Calculated properties

HSE06 gives SrHgO₂ (space group R3̄m) a calculated bandgap energy of 3.97 eV.
r2SCAN predicts that Ba₂ReO₅ (space group Pnma) has an E_form of -2.58 eV/atom.